{"formula": "alpha-quartz SiO2", "sg": "P3221", "case": "F on O's site next to F on O's site, charge +1, spin 1/2, about C1 symmetry, nucleus: F with 1 Si at 1.59 Å, part of the defect, 2.68 Å from the atom with the most spin", "xc": "DFT-HSE06", "remark": "this charge is never the stable one; in a test radical the isotropic part was over 25% off the all-electron value", "isotropic ¹⁹F hyperfine coupling constant [MHz]": 493, "¹⁹F axial hyperfine parameter (A∥ − a_iso)/2 [MHz]": 171}